First-principles data

## In2O7Pt2 (Fd-3m)
r2SCAN shifted to the HSE06 gap results
onset of direct absorption at 10 per μm: 4.30 eV
direct absorption at 589 nm: 0.00 per μm
efficiency of an ideal solar cell 0.5 μm thick by direct absorption: 0.0 %

## B11 AuTi (P4/nmm)
r2SCAN results
wavelength (dip in reflectance): 450 nm
reflectance (dip in reflectance): 48 %

## CaMn2Si2 (I4/mmm)
r2SCAN results
field gradient Vzz (Ca): -0.64 ×10²¹ V/m²
field gradient's asymmetry (Ca): 0.00
quadrupole coupling size (Ca): 0.631 MHz
highest NQR line (Ca): 0.135 MHz
field gradient Vzz (Mn): 1.25 ×10²¹ V/m²
field gradient's asymmetry (Mn): 0.00

## NdRh2Si2 (I4/mmm)
r2SCAN results
shear modulus: 92.2 GPa
Young's modulus: 230 GPa
Poisson ratio: 0.25
density: 7.96 g/cm³
hydrostatic bulk modulus: 150 GPa
universal anisotropy index: 0.36